* orthorhombic ZrV3Co2 [Fmm2, #42]: PBEsol (remark: doubtful: the cell and its end members may not have kept one structure) energy of mixing ΔE_mix (reference states: V2Co and Zr2Co, both in space group I4/mcm) 78.74 meV/atom